Relaxed structures from a DFT study of these cases:
- tetrakis(dimethylamido)hafnium adsorbed on a full inhibitor layer of (dimethylamino)trimethylsilane (bound by SiMe3(NMe2) + H* → SiC3H9* + C2H7N; 3.3 per nm²) on Si0.5Ge0.5(100), with OH on each dimer's Si and H on its Ge, on alternate sides of the row
- the reaction O-[C3H9Si]* + Hf(NMe2)4 → O-Hf(NMe2)3* + [C3H9Si]NMe2 (Hf(NMe2)4 = tetrakis(dimethylamido)hafnium) at a full inhibitor layer of (dimethylamino)trimethylsilane (bound by SiMe3(NMe2) + H* → SiC3H9* + C2H7N; 3.3 per nm²) on Si0.5Ge0.5(100), with OH on each dimer's Si and H on its Ge, on alternate sides of the row
- tetrakis(dimethylamido)hafnium adsorbed on a full inhibitor layer of (dimethylamino)trimethylsilane (bound by SiMe3(NMe2) + H* → SiC3H9* + C2H7N; 3.3 per nm²), less one molecule per cell, on Si0.5Ge0.5(100), with OH on each dimer's Si and H on its Ge, on alternate sides of the row
- the reaction O-H* + Hf(NMe2)4 → O-Hf(NMe2)3* + HNMe2 (Hf(NMe2)4 = tetrakis(dimethylamido)hafnium) at a full inhibitor layer of (dimethylamino)trimethylsilane (bound by SiMe3(NMe2) + H* → SiC3H9* + C2H7N; 3.3 per nm²), less one molecule per cell, on Si0.5Ge0.5(100), with OH on each dimer's Si and H on its Ge, on alternate sides of the row
- the reaction O-[C3H9Si]* + Hf(NMe2)4 → O-Hf(NMe2)3* + [C3H9Si]NMe2 (Hf(NMe2)4 = tetrakis(dimethylamido)hafnium) at a full inhibitor layer of (dimethylamino)trimethylsilane (bound by SiMe3(NMe2) + H* → SiC3H9* + C2H7N; 3.3 per nm²), less one molecule per cell, on Si0.5Ge0.5(100), with OH on each dimer's Si and H on its Ge, on alternate sides of the row

They can include metastable forms and reference structures, such as a clean host or a free molecule. Learned potentials proposed many of the starting structures, and made any amorphous part.

A slab (C20Ge28H80HfN4O4Si32), relaxed in r2SCAN+rVV10 with the first 32 atoms held:
169
Lattice="11.0667 0 0 0 11.0667 0 0 0 32.5" pbc="T T F"
H 3.598 0.842 6.015
H 9.121 0.841 6.005
H 4.704 1.916 6.021
H 10.257 1.954 6.036
H 0.807 3.582 6.037
H 6.372 3.599 6.016
H 1.93 4.685 6.029
H 7.483 4.721 6.046
H 9.133 6.326 6.044
H 3.584 6.371 6
H 4.724 7.489 6.036
H 10.237 7.505 6.044
H 0.831 9.102 6.049
H 6.342 9.119 6.042
H 1.928 10.234 6.016
H 7.467 10.225 6.018
Ge 2.767 0 6.959
Ge 8.3 0 6.959
Si 0 2.767 6.959
Ge 5.533 2.767 6.959
Ge 2.767 5.533 6.959
Si 8.3 5.533 6.959
Si 0 8.3 6.959
Si 5.533 8.3 6.959
Si 1.383 1.383 8.343
Ge 6.917 1.383 8.343
Si 4.15 4.15 8.343
Ge 9.683 4.15 8.343
Si 1.383 6.917 8.343
Si 6.917 6.917 8.343
Ge 4.15 9.683 8.343
Ge 9.683 9.683 8.343
Si 2.722 2.808 9.67
Si 0.045 5.516 9.702
Ge 5.538 5.531 9.727
Ge 2.755 8.278 9.74
Si 8.255 8.305 9.684
Si 5.546 11.048 9.714
Ge 0.004 0.041 9.768
Ge 8.335 2.739 9.783
Ge 4.109 1.383 10.982
Ge 9.657 6.905 10.986
Si 1.364 4.128 11.124
Si 6.943 4.156 11.065
Si 1.406 9.695 11.069
Si 9.713 1.399 11.227
Ge 4.161 6.925 11.219
Ge 6.906 9.667 11.163
Ge 5.533 2.767 12.36
Si 8.284 5.544 12.367
Ge 11.048 8.322 12.37
Si 2.777 11.057 12.376
Si 0.037 2.768 12.57
Ge 2.722 5.492 12.598
Si 5.54 8.312 12.637
Ge 8.336 11.058 12.629
Si 1.435 1.286 13.822
Si 6.969 6.838 13.844
Ge 6.814 1.414 13.933
Ge 4.222 4.091 13.925
Ge 9.662 4.25 13.858
Ge 1.276 6.964 13.928
Si 9.777 9.622 13.915
Si 4.114 9.786 13.862
Ge 3.245 2.197 15.099
Ge 7.781 3.318 15.091
Si 6.081 5.039 15.111
Ge 8.785 7.789 15.088
Ge 2.271 8.867 15.07
Si 0.535 10.559 15.092
Si 4.995 0.473 15.186
Si 10.525 6.056 15.194
H 8.463 0.354 16.095
H 2.936 6.009 16.07
H 10.791 2.725 16.202
H 5.255 8.255 16.318
H 2.799 2.585 16.517
H 8.329 8.171 16.505
H 2.596 8.585 16.543
H 8.113 3.05 16.564
O 5.368 0.095 16.74
O 5.818 5.314 16.706
O 10.878 5.659 16.743
O 0.301 10.856 16.69
C 3.077 5.835 17.141
C 8.628 0.293 17.175
C 10.807 2.501 17.273
H 2.831 4.787 17.332
C 5.274 7.995 17.381
H 8.382 10.34 17.481
Si 10.378 0.729 17.624
H 7.907 0.967 17.64
H 0.742 2.738 17.64
H 10.106 3.187 17.75
H 8.066 5.967 17.678
Si 4.817 6.218 17.663
H 2.346 6.455 17.661
H 6.282 8.204 17.748
H 4.746 2.999 17.805
H 2.538 0.814 17.926
H 4.582 8.67 17.886
H 10.046 8.5 17.981
H 0.697 8.207 18.22
Si 4.982 0.564 18.283
H 6.384 2.629 18.32
Si 10.468 6.074 18.297
H 2.921 10.237 18.405
C 5.332 2.383 18.49
C 8.661 5.684 18.549
C 10.765 7.896 18.54
C 3.178 0.218 18.58
H 8.484 4.62 18.725
H 1.435 4.872 19.111
C 10.669 0.379 19.428
H 8.259 6.233 19.405
H 7.065 10.859 19.436
H 5.083 2.693 19.509
C 0.449 5.109 19.513
C 5.078 5.758 19.454
H 2.917 0.457 19.614
H 6.075 5.345 19.612
H 10.664 8.143 19.602
H 5.8 9.636 19.567
C 5.991 10.709 19.557
H 0.621 0.619 19.733
H 10.473 10.404 19.684
H 11.043 4.17 19.807
H 4.349 5.019 19.792
H 9.991 1.001 20.023
H 4.974 6.64 20.092
H 2.387 7.558 20.065
H 0.597 5.707 20.418
H 1.839 9.205 20.412
H 5.715 0.035 20.541
H 8.482 8.897 20.587
H 3.524 8.762 20.712
C 2.486 8.396 20.776
H 9.455 6.648 21.17
H 1.911 1.478 21.592
C 8.697 9.189 21.628
H 8.86 10.268 21.637
H 2.925 0.078 22
H 2.825 6.019 22.002
N 2.131 8.015 22.128
C 9.635 7.056 22.174
N 9.846 8.491 22.155
H 7.789 8.977 22.212
C 2.144 0.741 22.379
H 10.597 1.509 22.499
H 10.51 6.534 22.582
C 2.939 6.924 22.619
H 4.01 7.18 22.613
H 8.77 6.78 22.798
N 0.982 11.05 22.764
Hf 0.583 9.063 22.931
H 2.564 1.305 23.227
C 10.984 0.826 23.271
H 10.135 0.217 23.615
H 2.655 6.675 23.643
H 0.243 1.436 24.126
N 0.545 8.534 24.892
H 9.818 7.454 24.979
H 2.342 9.594 25.169
C 10.633 7.771 25.632
C 1.61 9.019 25.747
H 0.006 6.872 26.089
H 2.148 8.192 26.232
H 10.194 8.364 26.449
H 1.231 9.675 26.543

A slab (C20Ge28H80HfN4O4Si32), relaxed in r2SCAN+rVV10 with the first 32 atoms held:
169
Lattice="11.0667 0 0 0 11.0667 0 0 0 32.5" pbc="T T F"
H 3.598 0.842 6.015
H 9.121 0.841 6.005
H 4.704 1.916 6.021
H 10.257 1.954 6.036
H 0.807 3.582 6.037
H 6.372 3.599 6.016
H 1.93 4.685 6.029
H 7.483 4.721 6.046
H 9.133 6.326 6.044
H 3.584 6.371 6
H 4.724 7.489 6.036
H 10.237 7.505 6.044
H 0.831 9.102 6.049
H 6.342 9.119 6.042
H 1.928 10.234 6.016
H 7.467 10.225 6.018
Ge 2.767 0 6.959
Ge 8.3 0 6.959
Si 0 2.767 6.959
Ge 5.533 2.767 6.959
Ge 2.767 5.533 6.959
Si 8.3 5.533 6.959
Si 0 8.3 6.959
Si 5.533 8.3 6.959
Si 1.383 1.383 8.343
Ge 6.917 1.383 8.343
Si 4.15 4.15 8.343
Ge 9.683 4.15 8.343
Si 1.383 6.917 8.343
Si 6.917 6.917 8.343
Ge 4.15 9.683 8.343
Ge 9.683 9.683 8.343
Si 2.722 2.808 9.67
Si 0.046 5.515 9.702
Ge 5.539 5.53 9.728
Ge 2.756 8.278 9.739
Si 8.255 8.305 9.684
Si 5.545 11.048 9.714
Ge 0.003 0.042 9.767
Ge 8.334 2.74 9.783
Ge 4.109 1.385 10.984
Ge 9.655 6.901 10.984
Si 1.366 4.127 11.124
Si 6.943 4.156 11.068
Si 1.407 9.697 11.066
Si 9.712 1.4 11.226
Ge 4.163 6.924 11.219
Ge 6.904 9.665 11.162
Ge 5.532 2.768 12.364
Si 8.284 5.542 12.372
Ge 11.049 8.319 12.36
Si 2.775 11.059 12.375
Si 0.036 2.768 12.57
Ge 2.727 5.49 12.598
Si 5.539 8.311 12.64
Ge 8.332 11.059 12.624
Si 1.433 1.288 13.824
Ge 6.813 1.413 13.936
Ge 4.226 4.092 13.933
Ge 9.666 4.248 13.864
Si 6.969 6.834 13.85
Ge 1.278 6.963 13.919
Si 9.774 9.619 13.898
Si 4.11 9.787 13.861
Ge 3.238 2.199 15.105
Ge 7.787 3.311 15.098
Si 6.089 5.033 15.126
Ge 8.791 7.79 15.079
Ge 2.263 8.867 15.059
Si 0.525 10.555 15.079
Si 4.986 0.477 15.188
Si 10.533 6.059 15.191
H 8.466 0.4 16.065
H 2.919 5.862 16.087
H 5.195 8.201 16.145
H 10.782 2.71 16.304
H 2.795 2.576 16.528
H 8.351 8.192 16.495
H 2.575 8.587 16.534
H 8.127 3.037 16.569
O 5.353 0.105 16.744
O 5.824 5.305 16.724
O 10.894 5.678 16.743
O 0.277 10.833 16.677
C 8.603 0.288 17.144
C 3.071 5.816 17.169
C 5.252 8.014 17.221
C 10.807 2.445 17.365
H 8.328 10.329 17.401
H 2.814 4.803 17.489
H 6.273 8.247 17.535
Si 10.351 0.667 17.645
H 7.886 0.958 17.621
Si 4.817 6.257 17.628
H 2.351 6.502 17.616
H 0.753 2.648 17.724
H 4.58 8.726 17.7
H 2.517 0.626 17.904
H 4.628 2.969 17.946
H 10.124 3.123 17.879
H 8.064 6.355 17.867
H 10.192 8.57 17.891
Si 4.974 0.527 18.301
H 6.313 2.637 18.328
Si 10.492 6.126 18.289
H 0.797 8.204 18.285
H 8.431 4.716 18.37
C 8.683 5.765 18.546
C 10.828 7.943 18.518
C 3.18 0.139 18.622
C 5.284 2.347 18.558
H 2.97 10.133 18.576
C 10.633 0.195 19.43
C 5.085 5.943 19.444
H 7.08 10.856 19.43
H 0.399 4.124 19.464
C 0.457 5.21 19.543
H 1.51 5.49 19.487
H 5.869 9.57 19.475
C 6.014 10.65 19.531
H 2.905 0.488 19.621
H 5.099 2.596 19.608
H 8.386 6.012 19.568
H 10.646 8.224 19.56
H 0.549 10.807 19.557
H 4.9 4.9 19.705
H 6.097 6.202 19.759
H 9.887 10.545 19.779
H 8.529 2.139 20.047
H 4.387 6.559 20.019
H 10.583 1.072 20.082
H 9.223 3.71 20.472
H 0.099 5.484 20.543
H 5.714 10.972 20.533
C 8.51 2.943 20.801
H 7.507 3.399 20.762
H 2.62 3.35 20.966
H 1.69 1.078 21.33
H 9.481 6.968 21.625
H 8.078 0.504 21.89
H 8.301 5.68 21.935
C 2.323 3.579 22.002
N 8.841 2.462 22.126
H 2.138 4.653 22.056
C 1.392 1.402 22.337
N 1.153 2.83 22.397
C 9.086 6.286 22.395
C 7.981 1.383 22.547
H 6.919 1.679 22.532
H 0.489 0.839 22.6
H 3.186 3.348 22.646
N 10.117 5.443 22.947
H 0.623 6.873 22.915
H 2.19 1.094 23.031
Hf 10.381 3.424 23.053
H 8.616 6.917 23.165
H 8.231 1.074 23.564
C 0.087 6.209 23.612
H 0.834 5.544 24.064
H 10.747 6.836 24.42
N 10.289 2.825 24.99
H 0.996 1.728 25.165
H 8.478 3.883 25.17
C 0.149 2.045 25.775
C 9.163 3.284 25.779
H 10.739 1.145 26.191
H 8.586 2.442 26.19
H 0.545 2.621 26.626
H 9.482 3.908 26.628

A slab (C20Ge28H80HfN4O4Si32), relaxed in r2SCAN+rVV10 with the first 32 atoms held:
169
Lattice="11.0667 0 0 0 11.0667 0 0 0 32.5" pbc="T T F"
H 3.598 0.842 6.015
H 9.121 0.841 6.005
H 4.704 1.916 6.021
H 10.257 1.954 6.036
H 0.807 3.582 6.037
H 6.372 3.599 6.016
H 1.93 4.685 6.029
H 7.483 4.721 6.046
H 9.133 6.326 6.044
H 3.584 6.371 6
H 4.724 7.489 6.036
H 10.237 7.505 6.044
H 0.831 9.102 6.049
H 6.342 9.119 6.042
H 1.928 10.234 6.016
H 7.467 10.225 6.018
Ge 2.767 0 6.959
Ge 8.3 0 6.959
Si 0 2.767 6.959
Ge 5.533 2.767 6.959
Ge 2.767 5.533 6.959
Si 8.3 5.533 6.959
Si 0 8.3 6.959
Si 5.533 8.3 6.959
Si 1.383 1.383 8.343
Ge 6.917 1.383 8.343
Si 4.15 4.15 8.343
Ge 9.683 4.15 8.343
Si 1.383 6.917 8.343
Si 6.917 6.917 8.343
Ge 4.15 9.683 8.343
Ge 9.683 9.683 8.343
Si 2.722 2.808 9.669
Si 0.046 5.516 9.702
Ge 5.538 5.531 9.728
Ge 2.754 8.278 9.74
Si 8.255 8.305 9.683
Si 5.546 11.048 9.713
Ge 0.003 0.041 9.768
Ge 8.335 2.74 9.784
Ge 4.109 1.384 10.979
Ge 9.656 6.906 10.985
Si 1.366 4.129 11.125
Si 6.943 4.158 11.068
Si 1.405 9.695 11.069
Si 9.714 1.401 11.227
Ge 4.159 6.923 11.22
Ge 6.905 9.666 11.162
Ge 5.531 2.766 12.359
Si 8.284 5.548 12.37
Ge 11.048 8.32 12.371
Si 2.775 11.06 12.37
Si 0.039 2.771 12.57
Ge 2.722 5.49 12.604
Si 5.537 8.31 12.635
Ge 8.336 11.059 12.623
Si 1.44 1.292 13.822
Si 6.967 6.838 13.848
Ge 6.813 1.411 13.928
Ge 4.225 4.087 13.93
Ge 9.667 4.254 13.861
Ge 1.271 6.961 13.936
Si 9.778 9.627 13.91
Si 4.107 9.785 13.852
Ge 3.249 2.192 15.109
Ge 7.788 3.313 15.083
Si 6.09 5.028 15.113
Ge 8.782 7.799 15.083
Ge 2.263 8.87 15.063
Si 0.536 10.567 15.086
Si 4.991 0.468 15.176
Si 10.512 6.065 15.207
H 8.512 0.433 16.022
H 2.899 5.843 16.044
H 5.116 8.161 16.079
H 10.844 2.752 16.23
H 2.819 2.551 16.541
H 8.35 8.19 16.506
H 2.575 8.593 16.539
H 8.127 3.055 16.557
O 5.361 0.077 16.721
O 5.825 5.286 16.713
O 0.315 10.873 16.685
O 10.83 5.682 16.768
C 8.643 0.327 17.103
C 3.057 5.775 17.124
C 5.22 7.987 17.154
C 10.83 2.515 17.298
H 2.821 4.75 17.421
H 6.258 8.208 17.413
H 8.395 10.361 17.36
Si 10.38 0.741 17.612
H 7.907 0.977 17.574
Si 4.794 6.237 17.59
H 2.327 6.439 17.59
H 0.756 2.744 17.694
H 4.582 8.714 17.655
H 10.117 3.196 17.763
H 10.291 8.59 17.865
H 8.025 6.433 18.036
H 2.609 0.649 18.054
H 4.638 2.908 18.127
H 6.369 2.603 18.167
Si 5.071 0.466 18.306
Si 10.483 6.15 18.321
H 0.873 8.176 18.308
H 8.406 4.792 18.535
C 10.89 7.956 18.522
C 5.409 2.28 18.579
H 3.038 10.114 18.645
C 3.288 0.109 18.719
C 8.68 5.841 18.677
H 6.133 9.467 19.22
H 1.489 5.156 19.32
C 10.631 0.357 19.417
C 5.049 5.922 19.405
C 6.175 10.536 19.428
H 7.217 10.851 19.379
H 4.953 4.858 19.627
C 0.424 5.177 19.555
H 10.694 8.264 19.553
H 0.627 0.289 19.663
H 3.088 0.43 19.747
H 5.425 2.477 19.657
H 0.082 4.147 19.658
H 8.461 6.103 19.717
H 10.154 10.489 19.713
H 6.028 6.255 19.751
H 10.198 1.159 20.023
H 4.287 6.453 19.984
H 1.95 2.486 20.386
H 0.315 5.659 20.533
H 5.826 10.688 20.455
H 7.663 2.191 20.745
H 3.521 3.206 20.755
H 4.322 8.853 21.018
C 2.592 2.846 21.204
H 6.192 4.12 21.448
H 2.928 9.814 21.538
H 7.598 0.707 21.707
H 2.078 3.708 21.656
C 7.5 1.793 21.76
C 3.821 9.297 21.893
H 0.947 0.893 22.063
N 2.856 1.809 22.175
N 6.204 2.167 22.276
H 6.497 9.128 22.341
H 8.314 2.178 22.393
C 6.07 3.606 22.412
H 3.502 8.464 22.539
N 4.688 10.21 22.598
C 1.631 1.34 22.798
H 5.075 3.876 22.793
Hf 4.601 1.134 22.98
H 6.813 4.026 23.108
C 5.864 9.554 23.134
H 1.091 2.154 23.304
H 1.844 0.572 23.551
H 6.481 10.267 23.699
H 5.6 8.74 23.824
N 4.549 1.288 25.022
H 5.757 3 25.172
H 3.393 10.616 25.267
C 5.209 2.305 25.811
C 3.828 0.356 25.863
H 3.01 0.845 26.416
H 4.493 2.892 26.407
H 5.932 1.866 26.517
H 4.489 10.958 26.611

A slab (C12Ge28H56O4Si32), relaxed in r2SCAN+rVV10 with the first 32 atoms held:
132
Lattice="11.0667 0 0 0 11.0667 0 0 0 27.5" pbc="T T F"
H 3.598 0.842 6.015
H 9.121 0.841 6.005
H 4.704 1.916 6.021
H 10.257 1.954 6.036
H 0.807 3.582 6.037
H 6.372 3.599 6.016
H 1.93 4.685 6.029
H 7.483 4.721 6.046
H 9.133 6.326 6.044
H 3.584 6.371 6
H 4.724 7.489 6.036
H 10.237 7.505 6.044
H 0.831 9.102 6.049
H 6.342 9.119 6.042
H 1.928 10.234 6.016
H 7.467 10.225 6.018
Ge 2.767 0 6.959
Ge 8.3 0 6.959
Si 0 2.767 6.959
Ge 5.533 2.767 6.959
Ge 2.767 5.533 6.959
Si 8.3 5.533 6.959
Si 0 8.3 6.959
Si 5.533 8.3 6.959
Si 1.383 1.383 8.343
Ge 6.917 1.383 8.343
Si 4.15 4.15 8.343
Ge 9.683 4.15 8.343
Si 1.383 6.917 8.343
Si 6.917 6.917 8.343
Ge 4.15 9.683 8.343
Ge 9.683 9.683 8.343
Si 2.722 2.808 9.669
Si 0.046 5.516 9.702
Ge 5.538 5.53 9.728
Ge 2.755 8.278 9.74
Si 8.255 8.306 9.683
Si 5.546 11.049 9.714
Ge 0.003 0.041 9.768
Ge 8.334 2.739 9.784
Ge 4.109 1.386 10.982
Ge 9.657 6.904 10.984
Si 1.366 4.128 11.125
Si 6.943 4.156 11.068
Si 1.406 9.695 11.069
Si 9.712 1.4 11.228
Ge 4.161 6.924 11.22
Ge 6.906 9.667 11.162
Ge 5.532 2.767 12.364
Si 8.285 5.546 12.368
Ge 11.048 8.319 12.369
Si 2.776 11.059 12.373
Si 0.037 2.769 12.57
Ge 2.724 5.491 12.602
Si 5.54 8.312 12.636
Ge 8.334 11.058 12.628
Si 1.436 1.288 13.822
Si 6.972 6.839 13.847
Ge 6.811 1.411 13.937
Ge 4.227 4.093 13.933
Ge 9.664 4.252 13.859
Ge 1.274 6.961 13.931
Si 9.777 9.621 13.911
Si 4.111 9.786 13.857
Ge 3.243 2.198 15.102
Ge 7.784 3.315 15.089
Si 6.092 5.039 15.119
Ge 8.788 7.79 15.089
Ge 2.268 8.868 15.063
Si 0.535 10.559 15.086
Si 4.984 0.472 15.187
Si 10.521 6.057 15.201
H 8.475 0.382 16.033
H 2.942 5.951 16.02
H 10.795 2.704 16.169
H 5.238 8.229 16.184
H 2.805 2.571 16.527
H 8.353 8.175 16.511
H 2.586 8.595 16.537
H 8.12 3.05 16.561
O 5.336 0.087 16.742
O 5.84 5.319 16.716
O 0.3 10.851 16.686
O 10.856 5.663 16.755
C 8.622 0.292 17.113
C 3.082 5.822 17.097
C 10.803 2.493 17.242
H 2.846 4.78 17.331
C 5.254 8.02 17.258
H 8.385 10.326 17.385
Si 10.36 0.727 17.601
H 7.886 0.942 17.586
H 0.738 2.728 17.61
Si 4.812 6.254 17.616
H 2.341 6.453 17.588
H 6.26 8.253 17.616
H 10.104 3.19 17.705
H 4.561 8.719 17.724
H 4.772 2.984 17.87
H 10.336 8.536 17.901
H 2.542 0.76 17.99
H 8.072 6.389 18.05
Si 5.004 0.542 18.302
H 6.431 2.591 18.29
Si 10.529 6.092 18.323
H 0.914 8.126 18.358
C 5.388 2.352 18.514
H 8.443 4.744 18.543
C 10.931 7.896 18.556
H 2.947 10.231 18.603
C 3.205 0.224 18.672
C 8.727 5.79 18.687
H 1.545 5.079 19.28
H 7.1 10.717 19.343
C 10.612 0.377 19.41
C 5.039 5.895 19.427
H 5.199 2.647 19.55
C 0.482 5.086 19.52
H 5.766 9.579 19.543
C 6.028 10.637 19.523
H 0.144 4.052 19.588
H 10.721 8.187 19.589
H 0.592 0.471 19.7
H 2.98 0.554 19.69
H 4.703 4.891 19.688
H 6.084 5.993 19.727
H 8.517 6.051 19.728
H 10.271 10.444 19.683
H 10.035 1.097 19.999
H 4.452 6.606 20.016
H 0.373 5.531 20.513
H 5.831 11.042 20.52

A slab (C17Ge28H72HfN4O4Si31), relaxed in r2SCAN+rVV10 with the first 32 atoms held:
157
Lattice="11.0667 0 0 0 11.0667 0 0 0 32.5" pbc="T T F"
H 3.598 0.842 6.015
H 9.121 0.841 6.005
H 4.704 1.916 6.021
H 10.257 1.954 6.036
H 0.807 3.582 6.037
H 6.372 3.599 6.016
H 1.93 4.685 6.029
H 7.483 4.721 6.046
H 9.133 6.326 6.044
H 3.584 6.371 6
H 4.724 7.489 6.036
H 10.237 7.505 6.044
H 0.831 9.102 6.049
H 6.342 9.119 6.042
H 1.928 10.234 6.016
H 7.467 10.225 6.018
Ge 2.767 0 6.959
Ge 8.3 0 6.959
Si 0 2.767 6.959
Ge 5.533 2.767 6.959
Ge 2.767 5.533 6.959
Si 8.3 5.533 6.959
Si 0 8.3 6.959
Si 5.533 8.3 6.959
Si 1.383 1.383 8.343
Ge 6.917 1.383 8.343
Si 4.15 4.15 8.343
Ge 9.683 4.15 8.343
Si 1.383 6.917 8.343
Si 6.917 6.917 8.343
Ge 4.15 9.683 8.343
Ge 9.683 9.683 8.343
Si 2.722 2.808 9.667
Si 0.045 5.519 9.704
Ge 5.538 5.53 9.728
Ge 2.754 8.278 9.74
Si 8.256 8.305 9.683
Si 5.549 11.046 9.713
Ge 0.003 0.041 9.769
Ge 8.336 2.738 9.783
Ge 4.109 1.383 10.974
Ge 9.658 6.911 10.99
Si 1.365 4.129 11.122
Si 6.945 4.155 11.066
Si 1.405 9.696 11.069
Si 9.71 1.398 11.229
Ge 4.162 6.926 11.219
Ge 6.909 9.663 11.164
Ge 5.534 2.759 12.354
Si 8.284 5.548 12.368
Ge 11.047 8.33 12.38
Si 2.781 11.057 12.368
Si 0.036 2.769 12.565
Ge 2.723 5.493 12.597
Si 5.539 8.313 12.639
Ge 8.334 11.054 12.635
Si 1.441 1.29 13.809
Si 6.967 6.836 13.849
Ge 6.794 1.393 13.933
Ge 4.229 4.09 13.914
Ge 9.662 4.249 13.856
Ge 1.274 6.962 13.931
Si 9.781 9.632 13.935
Si 4.116 9.793 13.859
Ge 3.245 2.203 15.087
Ge 7.777 3.296 15.063
Si 6.09 5.023 15.111
Ge 8.785 7.787 15.087
Ge 2.281 8.865 15.063
Si 0.559 10.57 15.095
Si 4.973 0.475 15.214
Si 10.518 6.059 15.198
H 10.634 2.643 16.037
H 2.989 6.038 15.959
H 8.337 0.292 16.283
H 5.381 8.216 16.383
H 2.795 2.616 16.494
H 8.108 3.001 16.525
H 8.349 8.146 16.516
H 2.623 8.598 16.536
O 5.835 5.279 16.717
O 0.375 10.896 16.701
O 5.393 0.128 16.759
O 10.854 5.689 16.76
C 3.081 5.841 17.03
C 10.717 2.506 17.118
H 2.819 4.792 17.189
C 8.699 0.077 17.292
H 0.668 2.789 17.401
C 5.331 7.952 17.445
H 8.72 10.056 17.4
H 2.333 6.457 17.529
H 4.804 0.202 17.563
Si 10.404 0.744 17.613
H 10.034 3.218 17.581
Si 4.8 6.18 17.639
H 6.329 8.124 17.859
H 10.555 8.559 17.9
H 4.656 8.67 17.907
H 7.95 0.452 17.986
H 6.417 1.967 18.148
H 8.121 6.598 18.156
H 2.643 1.673 18.265
Si 10.555 6.11 18.332
H 8.409 4.884 18.406
H 2.391 10.359 18.384
H 1.058 8.051 18.503
H 7.993 2.617 18.595
C 11.049 7.888 18.607
C 8.742 5.882 18.697
H 6.549 3.616 18.774
H 4.056 2.472 18.942
C 6.933 2.595 18.883
C 3.336 1.666 19.114
N 4.018 0.377 19.217
H 1.516 4.926 19.191
C 3.025 10.374 19.281
C 10.806 0.577 19.426
C 4.898 5.594 19.41
H 3.512 9.4 19.36
H 0.053 3.998 19.528
H 4.591 4.548 19.486
C 0.467 5.007 19.48
H 10.762 8.199 19.617
H 8.093 8.697 19.595
H 0.672 1.08 19.678
H 10.88 10.605 19.749
H 5.9 5.684 19.834
H 8.547 6.002 19.768
H 10.007 1.055 20.005
H 2.747 1.913 20.013
H 4.212 6.177 20.032
H 2.357 10.484 20.149
N 6.769 2.085 20.229
H 5.783 7.92 20.212
H 8.614 10.284 20.182
C 8.01 9.412 20.427
H 0.432 5.425 20.491
Hf 5.612 0.465 20.589
N 6.64 9.801 20.66
H 8.514 2.99 21.005
C 5.812 8.665 21.013
C 7.433 2.924 21.204
H 7.04 3.952 21.188
H 4.776 8.975 21.213
H 8.447 8.929 21.315
H 4.227 2.656 21.812
H 6.174 8.165 21.925
H 7.299 2.525 22.211
N 4.85 0.742 22.448
C 4.171 2.003 22.69
H 3.107 1.865 22.934
H 5.421 10.053 23.436
H 4.634 2.549 23.526
C 4.865 10.972 23.625
H 3.849 10.697 23.948
H 5.344 0.419 24.472
